Computed values

- InAl2NAs2 (space group P3m1), biaxial ε∥ = -3%, (0001) plane: SCAN0 calculated band gap 0.80 eV
- CaInVF6 (space group P312): DFT-LDA net magnetic moment 0.22 μB/atom